Calculated properties

| crystal | symmetry | case | theory | strain along the (0001) plane normal [%] |
|---|---|---|---|---|
| Sn3S5Se | P3m1 | (0001) in-plane biaxial strain of +1.5% | PBE+D3(BJ) | -1.473 |
| hexagonal Laves phase ScFe2 | - | (0001) in-plane biaxial strain of +1% | PBEsol | -0.622 |
| ZrNb3C4 | R-3m | (0001) in-plane biaxial strain of +3% | PBE | -1.901 |
| Pt2TlS3 | P-3m1 | (0001) in-plane biaxial strain of +0.75% | PBE | -1.106 |
| Ti4AlN3 | P63/mmc | -1% biaxial strain in the (0001) plane | PBEsol | 0.623 |
| Li2TaNbS6 | R3 | (0001) in-plane biaxial strain of +2% | PBE | -1.362 |
| In2PSb | R3m | (0001) in-plane biaxial strain of -2% | PBE | 1.147 |
| ScZnAlO4 | R3m | (0001) in-plane biaxial strain of -2% | PBEsol | 1.704 |